First-principles data

formula; system; method; remark; result
GaAs (110) face with all top gallium sites singly occupied by OH and all top arsenic sites singly occupied by hydrogen; "Si atom (in SiH3; bonded to 3 H, and to O of the surface) of the adsorbed product of the step O-H* + SiH3(NiPr2) → O-SiH3* + HNiPr2, θ = 0.74 nm⁻²"; r2SCAN on r2SCAN+rVV10 geometries; "the surface is metastable, as it has a lower form; the product may have lower forms"; "ground-state QTAIM charge of Si 2.79 e; Bader atomic charge q(Si) in the core-hole final state, hole charge counted 2.21 e; increase in the adsorbate's Bader electron population with the core hole (an overestimate of the charge transfer) 0.30"
bare (0001)-oriented β-Si3N4 surface; "surface Si atom (bonded to 3 N, and to N of the adsorbate; 0.3 Å below the adsorbate-free surface's top heavy atom; one of 2 alike) beside intact adsorbed SiH(NMe2)3, θ = 0.67 nm⁻²"; r2SCAN on r2SCAN+rVV10 geometries; "the surface is metastable, as it has a lower form; at best metastable, as a reacted form is lower"; "ground-state QTAIM charge of Si 3.02 e; Bader atomic charge q(Si) in the core-hole final state, hole charge counted 2.85 e"
uncovered (111) face of iridium; "Si atom (in C8H20N2Si; bonded to 2 N, and to 2 Ir of the surface) of reacted SiH2(NEt2)2 (split into C8H20N2Si (on Ir) and 2 × H (on Ir)), θ = 0.63 nm⁻²"; r2SCAN on r2SCAN+rVV10 geometries; other products may be lower; "ground-state QTAIM charge of Si 2.45 e; Bader atomic charge q(Si) in the core-hole final state, hole charge counted 1.52 e; increase in the adsorbate's Bader electron population with the core hole (an overestimate of the charge transfer) 1.65"
clean CoSi2(111) with the surface stacking sequence Si/Co/Si; "surface Si atom (bonded to 3 Co and 3 Si, and to Cl of the adsorbate; level with the adsorbate-free surface's top heavy atom; one of 2 alike) beside intact adsorbed AlMeCl2, θ = 0.91 nm⁻²"; r2SCAN on r2SCAN+rVV10 geometries; at best metastable, as a reacted form is lower; "ground-state QTAIM charge of Si 0.79 e; Bader atomic charge q(Si) in the core-hole final state, hole charge counted -0.14 e"
p(2×2) asymmetric-dimer phase of clean Si0.5Ge0.5(100); "surface Si atom (bonded to 3 Ge, and to C of the adsorbate; 0.4 Å below the adsorbate-free surface's top heavy atom) beside reacted AlMe2(OiPr) (split into C4H10AlO (on Ge and Si) and CH3 (on Si)), θ = 0.82 nm⁻²"; r2SCAN on r2SCAN+rVV10 geometries; "one random arrangement of the alloy; other products may be lower"; "ground-state QTAIM charge of Si 1.04 e; Bader atomic charge q(Si) in the core-hole final state, hole charge counted 0.01 e"
zircon-type HfO4Si; V_O-Ti_Hf complex, charge state +2; r2SCAN; -; "Si Bader charge (one atom, 3.2 Å from the defect center) 3.18 e; O Bader charge (one atom, 3.3 Å from the defect center) -1.48 e; q_Bader(O) averaged over 2 atoms 3.4 Å from the defect center -1.48 e; O Bader charge (one atom, 3.5 Å from the defect center) -1.48 e; Si Bader charge (one atom, 3.6 Å from the defect center) 3.16 e; O Bader charge (one atom, 3.6 Å from the defect center) -1.52 e"
4H-CSi; C_i-Ti_Si complex, 4H, Q = 0, Si–C bonds of 1.88–1.89 Å (4 bonds) at the Si site and 1.89 Å (4 bonds) at the C site; r2SCAN; -; "q_Bader(Si) averaged over 2 atoms 2.9 Å from the defect center 2.74 e; q_Bader(C) averaged over 2 atoms 3.1 Å from the defect center -2.71 e; q_Bader(Si) averaged over 2 atoms 3.6 Å from the defect center 2.73 e; C Bader charge (one atom, 3.7 Å from the defect center) -2.71 e; Si Bader charge (one atom, 3.9 Å from the defect center) 2.74 e; Si Bader charge (one atom, 4.4 Å from the defect center) 2.73 e"
clean (-111) face of ZrO2 in the monoclinic phase; Si atom (bonded to 4 O, and to O of the surface) of intact adsorbed Si(OEt)4, θ = 0.75 nm⁻²; r2SCAN on r2SCAN+rVV10 geometries; -; "ground-state QTAIM charge of Si 3.21 e; Bader atomic charge q(Si) in the core-hole final state, hole charge counted 3.33 e; increase in the adsorbate's Bader electron population with the core hole (an overestimate of the charge transfer) 0.28"
Ge(100)-(2×1):H,OH with one of each on every dimer and all OH along the same edge of the row; "Si atom (in Cl3Si; bonded to 3 Cl, and to O of the surface) of reacted SiHCl3 (split into Cl3HOSi (with OH from the slab, with no bond to the surface) and H (on Ge)), θ = 0.78 nm⁻²"; r2SCAN on r2SCAN+rVV10 geometries; other products may be lower; "ground-state QTAIM charge of Si 2.99 e; Bader atomic charge q(Si) in the core-hole final state, hole charge counted 2.66 e; increase in the adsorbate's Bader electron population with the core hole (an overestimate of the charge transfer) 0.24"
dimerized Si(100) (2×1) with a monolayer of Cl, one on each dimer atom; "surface Si atom (bonded to 3 Si, and to Si of the adsorbate; 1.9 Å below the adsorbate-free surface's top heavy atom) beside reacted SiF2 (turned into ClF2Si (with Cl from the slab, on Si)), θ = 0.85 nm⁻²"; r2SCAN on r2SCAN+rVV10 geometries; other products may be lower; "ground-state QTAIM charge of Si 0.15 e; Bader atomic charge q(Si) in the core-hole final state, hole charge counted -1.48 e"
bare (010)-oriented β-Ga2O3 surface; Si atom (bonded to 3 C and Cl) of intact adsorbed SiMe3Cl, θ = 0.73 nm⁻²; r2SCAN on r2SCAN+rVV10 geometries; "the surface is metastable, as it has a lower form; at best metastable, as a reacted form is lower"; "ground-state QTAIM charge of Si 2.78 e; Bader atomic charge q(Si) in the core-hole final state, hole charge counted 1.86 e; increase in the adsorbate's Bader electron population with the core hole (an overestimate of the charge transfer) 0.12"
Si substituted at the Mo position in non-crystalline Mo2C; site average; r2SCAN; a learned potential made the glass; "net Bader charge of Si 0.05 e; QTAIM atomic volume of Si 13.2 Å3; local magnetic moment of Si 0 μB; nearest-neighbor distance of Si 2.20 Å"
GaN(10-10), with one F on each top Ga and one H on each top N; "Si atom (in C3H9Si; bonded to 3 C, and to F of the surface) of reacted SiMe3Cl (split into C3H9FSi (with F from the slab, with no bond to the surface) and Cl (on Ga)), coverage 1.01 per nm²"; r2SCAN on r2SCAN+rVV10 geometries; other products may be lower; "ground-state QTAIM charge of Si 2.90 e; Bader atomic charge q(Si) in the core-hole final state, hole charge counted 2.17 e; increase in the adsorbate's Bader electron population with the core hole (an overestimate of the charge transfer) 0.19"
hydroxylated α-Al2O3 (0001) facet with bridge-bonded OH at a surface concentration of 15.3/nm²; "Si atom (in a molecule with no bond to the surface; bonded to 3 O and C) of intact adsorbed (3-aminopropyl)triethoxysilane, θ = 0.73 nm⁻²"; r2SCAN on r2SCAN+rVV10 geometries; -; "ground-state QTAIM charge of Si 3.09 e; Bader atomic charge q(Si) in the core-hole final state, hole charge counted 2.92 e; increase in the adsorbate's Bader electron population with the core hole (an overestimate of the charge transfer) 0.07"
clean (001) face of HfO2 in the monoclinic phase; "Si atom (in H5Si2; bonded to 2 H and Si, and to O of the surface) of reacted Si2H6 (split into H5Si2 (on Hf and O) and H (on Hf)), θ = 0.95 nm⁻²"; r2SCAN on r2SCAN+rVV10 geometries; "the surface is metastable, as it has a lower form; other products may be lower"; "ground-state QTAIM charge of Si 1.76 e; Bader atomic charge q(Si) in the core-hole final state, hole charge counted 1.32 e; increase in the adsorbate's Bader electron population with the core hole (an overestimate of the charge transfer) 0.32"
TiSi2(001) (Strukturbericht C54, clean surface); "surface Si atom (bonded to 2 Si and 3 Ti, and to O of the adsorbate; level with the adsorbate-free surface's top heavy atom) beside intact adsorbed HCHO, θ = 0.64 nm⁻²"; r2SCAN on r2SCAN+rVV10 geometries; "the thin slab distorts; the surface is metastable, as it has a lower form"; "ground-state QTAIM charge of Si 0.18 e; Bader atomic charge q(Si) in the core-hole final state, hole charge counted -0.37 e"